Simulation summary

Zn<sub>7</sub>Al (P-6m2) was studied in HSE06 (remark: doubtful: it includes the strain energy of another functional's geometry), where its formation energy equals 0.03 eV per atom.